## L10 FeNi [P4/mmm], Ta on the Fe site (Ta_{Fe}), 1 in 16
r²SCAN results
energy of substitution: 0.09 eV

## Cd₂SeTe [Cm], In on the Cd site (In_{Cd}) (site 3 of 4), 1 in 16
GGA-PBEsol results
energy of substitution: 0.74 eV